Calculated properties

Within ωB97X-D3(BJ), gaseous S2⁺ (doublet, cation of: disulfur) is found to have a q_Hirshfeld per S atom of 0.50 e and a Hirshfeld spin population ρ_spin of each S of 0.50.